Simulation summary

According to r2SCAN shifted to the HSE06 gap, La2MnScS6 in #14 has a calculated blueshift of the absorption onset from the bandgap of 0.04 eV, a direct absorption onset at α = 10 μm⁻¹ of 1.77 eV, an absorption coefficient at 589 nm from direct transitions of 8.2 per μm and a theoretical maximum power conversion efficiency of a 0.5 μm thick solar cell from direct absorption of 25.4 %. According to r2SCAN, Ce6Mg23C in Fm-3m has a per-atom electron population of the occupied Ce(5d) states of 2.7, a cerium 5d band centre (filled states only, Fermi level at zero) of -1.31 eV, a per-atom electron population of the occupied Ce(4f) states of 1.1, a cerium 4f band centre (filled states only, Fermi level at zero) of -0.46 eV, a per-atom electron population of the occupied C(2p) states of 3.1 and a carbon 2p band centre (filled states only, Fermi level at zero) of -1.98 eV. At the r2SCAN level, Ta2Zn3Al in #194 shows an optical absorption per unit volume of a small spherical particle in water between 400 and 700 nm of 13 μm²/μm³ and an optical absorption per unit volume of a small spherical particle in water between 700 and 1350 nm of 5.2 μm²/μm³. According to r2SCAN, Cr3Mn3B4 in Amm2 has a shortest B–B bond length of 1.78 angstrom, a minimum Mn–B interatomic distance of 2.18 angstrom and a minimum Cr–B interatomic distance of 2.20 angstrom. At the r2SCAN+rVV10 level, Sr2InSbSe5 in Cmc21 shows an effective mass of electrons of 0.26 mₑ. According to r2SCAN, ordered CsHg1.5Zn0.5F6 in #166 has a minimum Zn–F interatomic distance of 1.96 angstrom, a minimum Hg–F interatomic distance of 2.15 angstrom and a minimum Cs–F interatomic distance of 3.32 angstrom. At the r2SCAN+rVV10 level, Rb3Sc3TiS8 in #166 shows a calculated min. direct gap of 1.24 eV. According to r2SCAN, Sc2Fe9Al8 in #166 has a volume of 14.0 Å³/atom. At the HSE06 level, LiBiF6 in #148 shows a calculated bandgap energy of 5.17 eV. According to r2SCAN, LiNb5O8 in P21/c has a minimum Li–O interatomic distance of 1.86 angstrom and a minimum Nb–O interatomic distance of 1.99 angstrom. At the r2SCAN level, SrSn in #63 shows an average imaginary part of the interband relative permittivity (800–2500 nm) of 6.4. At the r2SCAN+U level, K2MnSi4O10 in #2 shows a saturation magnetization of 0.24 T. At the r2SCAN level, Cu2PuO2(PO4)2 in C2/m shows a formation enthalpy of -2.09 eV/atom. At the r2SCAN+rVV10 level, C28H24Co2N6O12 in P-1 shows a net magnetic moment μ of 0.00 Bohr magnetons per atom. At the r2SCAN+rVV10 shifted to the HSE06 gap level, In4SnSe8 in R3m shows a calculated blueshift of the absorption onset from the bandgap of 0.37 eV, a direct absorption onset at α = 10 μm⁻¹ of 2.57 eV, an absorption coefficient at 589 nm from direct transitions of 5.9 per μm and a theoretical maximum power conversion efficiency of a 0.5 μm thick solar cell from direct absorption of 10.0 %. At the r2SCAN+rVV10 level, ordered HgTe0.5S0.5 in #160 shows an average volume of mercury atoms by Bader partitioning of 27.6 Å3, an average volume of tellurium atoms by Bader partitioning of 37.1 Å3 and an average volume of sulfur atoms by Bader partitioning of 27.8 Å3.